Calculated properties

r²SCAN+D3(BJ) predicts that neutral antisite aluminum on the boron sublattice (next to 3 N) in Al3B3N5P in Cm (supercell size: 36 atoms) (remark: doubtful: the cells may differ in a second way, such as a distortion that only some of them made, so their differences needn't come from the stated change) has a computed widest gap near the Fermi level of 1.785 eV and a computed gap between filled and empty levels of 1.785 eV.

HISS gives a neutral selenium-site vacancy (site 7 of 10) in Zr2TiSn2Se10 in P3m1 (supercell size: 45 atoms) a computed widest gap near the Fermi level of 1.014 eV and a computed gap between filled and empty levels of 1.014 eV.